* polar orthorhombic (Pca21) ZrO2 with uncompensated vacancies on 3.12% of the O sites, stress-free, Zr32O62 cell, uniform polarization reversal through the tetragonal structure: HSE06 on r²SCAN+rVV10 geometries (remark: not checked against measurements) ferroelectric switching barrier 41.5 meV per formula unit
* wurtzite GaN co-doped with Zn (12.5% of cation sites) and Zr (12.5% of cation sites), stress-free, one quasi-random Ga36Zn6Zr6N48 cell, lowest unconstrained path found for polarization reversal in 48 formula units: r2SCAN (remark: not checked against measurements) ferroelectric switching barrier 86.8 meV per formula unit